Q: What does HSE06 ΔSCF on r²SCAN+rVV10 geometries give for a surface Hf atom (bonded to 5 O, and to F of the adsorbate; 1.2 Å below the adsorbate-free surface's top heavy atom) beside reacted XeF2 (split into Xe (with no bond to the surface) and 2 × F (on Hf)) on hydroxylated monoclinic HfO$_2$(001) surface (7.6 bridging OH/nm²) (surface coverage 0.95 nm⁻²) (remark: its lab check passed, but had no case like this; other products may be lower; less sure for a transition metal in a compound)?
A: The hafnium 4f7/2 core-electron binding energy shift (ΔCEBE) from the same level in the substrate is 0.50 eV.